DFT results

At the HSE06 level, ordered Hf₀.₂Ti₀.₈N in #139 (+2.25% uniaxial deformation along [110], cell otherwise fixed) shows a mean density of states in a window of roughly ±0.2 eV centred on EF of 0.344 states/eV per atom, an energy relative to the unstrained structure of 8.690 meV per atom and an axial stress under uniaxial loading (tensile positive) of 11.76 GPa.

At the optB88-vdW level, Ta₂GaC MAX phase in #194 shows a mean density of states in a window of roughly ±0.2 eV centred on EF of 0.409 states/eV per atom.